Computed values

Calculations on Rb3Pa2UN6 (C2/m) with DFT (r2SCAN) yield a saturation magnetization of 0.052 T.

Calculations on Ta2NbTe2S4 (P3m1) with r2SCAN+rVV10 yield a saturation magnetization of 0.031 T and a spin polarization ratio at the Fermi level of -55 %.

Calculations on AgAlCr4Te8 (F-43m) with r2SCAN+rVV10 yield a saturation magnetization of 0.37 T.

Calculations on NaCu2TeCl8 (P-1) with r2SCAN+U+rVV10 yield a saturation magnetization of 0.040 T.

Calculations on Ag3Mg(AsO4)2 (P1) with DFT (r2SCAN) yield a saturation magnetization of 0.056 T.

With DFT (r2SCAN), we obtain for BaLa3(BO3)4 (R32) a saturation magnetization of 0.039 T and a spin polarization ratio at the Fermi level of -93 %.

With DFT (r2SCAN), we obtain for TiNbCrMn (F-43m) a saturation magnetization of 0.34 T and a spin polarization ratio at the Fermi level of -72 %.

Calculations on AcCrPuO6 (P-31c) with DFT (r2SCAN) yield a saturation magnetization of 0.44 T.

With DFT (r2SCAN), we obtain for Ba2Ca6Pt (Fm-3m) a saturation magnetization of 0.026 T and a spin polarization ratio at the Fermi level of -10 %.

Calculations on Bi2CuIrO8 (Cmmm) with r2SCAN+U yield a saturation magnetization of 0.17 T and a spin polarization ratio at the Fermi level of -75 %.

Calculations on Li2CuP4O12 (P-1) with DFT (r2SCAN) yield a saturation magnetization of 0.052 T.

Calculations on K4Pa3SnO12 (Im-3m) with DFT (r2SCAN) yield a saturation magnetization of 0.037 T and a spin polarization ratio at the Fermi level of -92 %.

With r2SCAN+U, we obtain for Tl2Mn(H2P2O7)2·2H2O (P-1) a saturation magnetization of 0.15 T.

Calculations on PuTiF7 (P21) with r2SCAN+U yield a saturation magnetization of 0.42 T.

Calculations on CeCr2Si2C (P4/mmm) with DFT (r2SCAN) yield a saturation magnetization of 0.50 T and a spin polarization ratio at the Fermi level of 9 %.

With r2SCAN+rVV10, we obtain for KCr5Te8 (C2/m) a saturation magnetization of 0.46 T and a spin polarization ratio at the Fermi level of 98 %.

Calculations on Na4Np3PuTe8 (R-3m) with r2SCAN+rVV10 yield a saturation magnetization of 0.38 T.

Calculations on CoNiPt2 (Pmmm) with DFT (r2SCAN) yield a saturation magnetization of 0.82 T and a spin polarization ratio at the Fermi level of -64 %.

With r2SCAN+rVV10, we obtain for LiTlNbCl6 (P-31c) a saturation magnetization of 0.048 T.

Calculations on CsZn2UCl8 (R-3) with r2SCAN+U yield a saturation magnetization of 0.099 T.

Calculations on Rb2CaNpO4 (P2/m) with r2SCAN+U yield a saturation magnetization of 0.25 T.

With r2SCAN+U+rVV10, we obtain for KCoRhCl6 (C2) a saturation magnetization of 0.15 T.

With DFT (r2SCAN), we obtain for Fe4Co (C2/m) a saturation magnetization of 2.52 T and a spin polarization ratio at the Fermi level of -41 %.

Calculations on Tl3Mn2I8 (C2/m) with r2SCAN+U+rVV10 yield a saturation magnetization of 0.20 T and a spin polarization ratio at the Fermi level of 54 %.

With DFT (r2SCAN), we obtain for AgPuF6 (P-31c) a saturation magnetization of 0.24 T.

Calculations on Hf3Fe4P4 (Immm) with DFT (r2SCAN) yield a saturation magnetization of 0.60 T and a spin polarization ratio at the Fermi level of -64 %.

Calculations on Ir2FeAl (Fm-3m) with DFT (r2SCAN) yield a saturation magnetization of 0.98 T and a spin polarization ratio at the Fermi level of -72 %.

With r2SCAN+rVV10, we obtain for Ta3Se4S2 (P3m1) a saturation magnetization of 0.13 T and a spin polarization ratio at the Fermi level of -37 %.

With DFT (r2SCAN), we obtain for Ti2CrIr2AuAl2 (P-4m2) a saturation magnetization of 0.11 T and a spin polarization ratio at the Fermi level of -42 %.

With DFT (r2SCAN), we obtain for Y2NiSn2 (C2/m) a saturation magnetization of 0.057 T and a spin polarization ratio at the Fermi level of 50 %.

With r2SCAN+U, we obtain for CeZrF7 (P21) a saturation magnetization of 0.076 T.

Calculations on Y2ScAg (P4/mmm) with DFT (r2SCAN) yield a saturation magnetization of 0.25 T and a spin polarization ratio at the Fermi level of 33 %.